First-principles data

Q: What does r2SCAN meta-GGA give for GeIrTe (Pbca)?
A: The shear modulus is 93 GPa and the Young's modulus is 227 GPa.

Task: estimate the r2SCAN+rVV10 result for the Heusler AlNbRu2(210) surface.
Answer: work function 4.05 eV

Q: What does r2SCAN meta-GGA give for MnAg24Sb7O32 (C2, No. 5)?
A: The theoretical band gap is 0.13 eV.

Q: What does r2SCAN meta-GGA give for a S interstitial in Zr4MgN5 (I4/m, No. 87) (remark: with one N atom pushed out of its site)?
A: The volume that one added S atom takes up is 22.1 Å³.

Task: estimate the r2SCAN meta-GGA result for Cu2GeTe2Se (Cc, No. 9).
Answer: net magnetic moment 0.00 μB per atom

Q: What does r2SCAN meta-GGA give for AlWSi (P3212, No. 153)?
A: The shear modulus is 139 GPa and the Young's modulus is 340 GPa.

Task: estimate the r2SCAN meta-GGA result for the MoMnN2(001) surface (Pbcm, No. 57).
Answer: work function 3.66 eV

Task: estimate the r2SCAN meta-GGA result for Al2Zr4S (R-3m, No. 166).
Answer: formation energy -0.54 eV per atom